Simulation summary

compound & symmetry & system & theory & ⟨q$_{Bader}$⟩ over 2 Hf atoms at 2.0 Å from the defect centre [e] & Bader effective charge of an individual O atom at a distance of 2.1 Å from the defect center [e] & q$_{Bader}$(O) at 2.2 Å from the defect centre (mean of 2 atoms, lower-valued of 2 distinct sets there) [e] & O QTAIM charge (single atom, 2.2 Å from the defect centre, higher-valued of 2 site types there) [e] & Bader effective charge of an individual Hf atom at a distance of 2.5 Å from the defect center [e] & Bader effective charge of an individual O atom at a distance of 2.6 Å from the defect center [e] \\
\hline
monoclinic HfO2 & P21/c & interstitial H, charge -1 & r²SCAN & 2.58 & -1.28 & -1.34 & -1.28 & 2.64 & -1.30 \\